Computed values

formula, case, theory, remark, result
amorphous InGaZnO4 (cooled at 270 K/ps), "In atom (bonded to 5 O; 3.76 Å from the defect) at interstitial H (charge -1; as H on metal; nearest metals Ga at 1.6 Å, Ga at 2.2 Å, In at 2.2 Å, Ga at 2.8 Å and Zn at 3.0 Å)", r2SCAN meta-GGA, "such values missed their lab check, which had only other elements; a learned potential made the glass; usually not the lowest form at this charge", quadrupole coupling C_Q of ¹¹⁵In -164 MHz; field-gradient asymmetry η 0.32
"OH-terminated α-cristobalite SiO2(101), 4.9 single SiOH/nm²", "reaction OH* + MeSO3H → O3SMe* + H2O (surface group's replacement), surface supercell of 1.63 nm²", transition-state theory on ωB97M-V//r2SCAN+rVV10 with a CCSD(T) cluster correction, not checked against measurements, "log10 of the rate of crossing the barrier in s⁻¹ (from the gas at 1 Torr, per free site, 200 °C) 0.0; log10 of the rate of crossing the barrier in s⁻¹ (from the gas at 1 Torr, per free site, 300 °C) 0.0; log10 of the rate of crossing the barrier in s⁻¹ (from the gas at 1 Torr, per free site, 400 °C) 0.1; log10 of the rate constant of crossing the barrier in s⁻¹ (from the adsorbed state, 100 °C) -0.5; log10 of the rate constant of crossing the barrier in s⁻¹ (from the adsorbed state, 200 °C) 2.2; log10 of the rate constant of crossing the barrier in s⁻¹ (from the adsorbed state, 300 °C) 4.0"